formula  theory  minimum adsorbate–surface C–Cu distance [Å]  length of the longest C-C bond within the adsorbed species [Å]
CH3C(CH)CH2 adsorbate on Cu(111)  rev-vdW-DF2  1.98  1.51